Computed values

K₂S₂ (#189) by r2SCAN+rVV10 and r2SCAN → largest shear thickness coupling k2 0.6 %, largest clamped film e31f 0.07 C/m², largest harvesting figure 0.12 GPa
Mg₂CaAsP (#156) by r²SCAN → largest shear thickness coupling k2 0.1 %, largest clamped film e31f 0.06 C/m², largest harvesting figure 0.03 GPa
stannite SnZnAg₂S₄ by r²SCAN → largest shear thickness coupling k2 3.0 %, largest clamped film e31f 0.30 C/m², largest harvesting figure 1.0 GPa
Ga₄GeSb₂Se (#121) by r2SCAN+rVV10 and r2SCAN → largest shear thickness coupling k2 2.0 %, largest clamped film e31f 0.37 C/m², largest harvesting figure 0.9 GPa
SrLaMnSbO6 (Pc) by r2SCAN+U and HSE06 → largest shear thickness coupling k2 0.3 %, largest clamped film e31f 0.17 C/m², largest harvesting figure 0.18 GPa
RuMnTiSb (#216) by r²SCAN → largest shear thickness coupling k2 0.1 %, largest clamped film e31f 0.24 C/m², largest harvesting figure 0.11 GPa
TiGa₂O₅ (#4) by r²SCAN → largest shear thickness coupling k2 0.8 %, largest clamped film e31f 0.72 C/m², largest harvesting figure 2.6 GPa
ZnMgSe₂ (#8) by r2SCAN+rVV10 and r2SCAN → largest shear thickness coupling k2 1.5 %, largest clamped film e31f 0.18 C/m², largest harvesting figure 0.5 GPa
CuAlGeTe4 (I-4) by r2SCAN+rVV10 and r2SCAN → largest shear thickness coupling k2 0.6 %, largest clamped film e31f 0.18 C/m², largest harvesting figure 0.25 GPa
Cs3SbS3 (P213) by r2SCAN+rVV10 and r2SCAN → largest shear thickness coupling k2 0.4 %, largest clamped film e31f 0.05 C/m², largest harvesting figure 0.03 GPa
In7AlP8 (F-43m) by r2SCAN+rVV10 and r2SCAN → largest shear thickness coupling k2 0.0 %, largest clamped film e31f 0.04 C/m², largest harvesting figure 0 GPa
WFeMn₂O₆ (#1) by r2SCAN+U and HSE06 → largest shear thickness coupling k2 7.3 %, largest clamped film e31f 1.26 C/m², largest harvesting figure 7.9 GPa
AlGaZnTe₄ (#82) by r2SCAN+rVV10 and r2SCAN → largest shear thickness coupling k2 0.1 %, largest clamped film e31f 0.06 C/m², largest harvesting figure 0.04 GPa
YAgTeSe (P21) by r2SCAN+rVV10 and r2SCAN → largest shear thickness coupling k2 2.4 %, largest clamped film e31f 0.52 C/m², largest harvesting figure 1.8 GPa
ZnHg₃S₄ (#215) by r2SCAN+rVV10 and r2SCAN → largest shear thickness coupling k2 11.0 %, largest clamped film e31f 0.83 C/m², largest harvesting figure 3.9 GPa
MgAs₄ (#92) by r²SCAN → largest shear thickness coupling k2 0.1 %, largest clamped film e31f 0.10 C/m², largest harvesting figure 0.1 GPa
V₂Bi₄O₁₁ (#8) by r²SCAN → largest shear thickness coupling k2 13.2 %, largest clamped film e31f 1.14 C/m², largest harvesting figure 3.6 GPa
CrPTe (#198) by r2SCAN and PBEsol+U → largest shear thickness coupling k2 0.0 %, largest clamped film e31f 0.04 C/m², largest harvesting figure 0.01 GPa
Mg2CdZnO4 (I-42m) by r²SCAN → largest shear thickness coupling k2 14.0 %, largest clamped film e31f 0.86 C/m², largest harvesting figure 11.5 GPa
RuFeTiSi (#216) by r²SCAN → largest shear thickness coupling k2 0.0 %, largest clamped film e31f 0.02 C/m², largest harvesting figure 0 GPa
InAgLa₂S₅ (#36) by r²SCAN → largest shear thickness coupling k2 4.1 %, largest clamped film e31f 0.59 C/m², largest harvesting figure 1.5 GPa
CsGdSiS4 (P212121) by r2SCAN+rVV10 and HSE06 → largest shear thickness coupling k2 0.0 %, largest clamped film e31f 0.04 C/m², largest harvesting figure 0.02 GPa
TiCu₄S₄ (#121) by r²SCAN → largest shear thickness coupling k2 0.8 %, largest clamped film e31f 0.18 C/m², largest harvesting figure 0.4 GPa
ZnNa₂GeO₄ (#7) by r²SCAN → largest shear thickness coupling k2 22.8 %, largest clamped film e31f 1.13 C/m², largest harvesting figure 19.0 GPa
Ru₂Ba₅O₁₀ (#20) by r2SCAN and HSE06 → largest shear thickness coupling k2 0.1 %, largest clamped film e31f 0.11 C/m², largest harvesting figure 0.07 GPa
Co₂K₃F₇ (#5) by r2SCAN+U and HSE06 → largest shear thickness coupling k2 0.0 %, largest clamped film e31f 0.02 C/m², largest harvesting figure 0.01 GPa
NbAu₃Te₂Se₂ (#35) by r2SCAN+rVV10 and r2SCAN → largest shear thickness coupling k2 2.4 %, largest clamped film e31f 0.21 C/m², largest harvesting figure 0.5 GPa
Au2SeS (Cm) by r2SCAN+rVV10 and r2SCAN → largest shear thickness coupling k2 1.5 %, largest clamped film e31f 0.17 C/m², largest harvesting figure 0.28 GPa
MgTaNbO6 (P21212) by r²SCAN → largest shear thickness coupling k2 0.0 %, largest clamped film e31f 0.04 C/m², largest harvesting figure 0.01 GPa
GdNO₅H₂ (#4) by r2SCAN+rVV10 and HSE06 → largest shear thickness coupling k2 1.7 %, largest clamped film e31f 0.27 C/m², largest harvesting figure 0.96 GPa
MgPt₃S₆O₂₄ (#146) by r2SCAN and HSE06 → largest shear thickness coupling k2 1.4 %, largest clamped film e31f 0.20 C/m², largest harvesting figure 0.66 GPa
Ba3MgTiWO9 (P63mc) by r²SCAN → largest shear thickness coupling k2 0.1 %, largest clamped film e31f 0.12 C/m², largest harvesting figure 0.08 GPa